First-principles data

* CaMo (P4/nmm): r²SCAN heat of formation 0.04 eV/atom